{"compound": "InGaZnO4 (amorphous)", "system": "O atom (neighbours Ga at 1.85 Å (which has 4 O), Zn at 2.05 Å (5 O), Zn at 2.12 Å (5 O), In at 2.19 Å (5 O); 3.77 Å from the defect) at interstitial H (charge -1; as H on metal; nearest metals Zn at 1.6 Å, In at 1.9 Å, Zn at 2.6 Å, Ga at 3.0 Å and In at 3.3 Å)", "method": "LAK on r2SCAN geometries", "remark": "such values missed their lab check; a learned potential made the glass; usually not the lowest form at this charge", "C_Q(¹⁷O) [MHz]": -1.43, "quadrupolar asymmetry parameter η_Q": 0.87}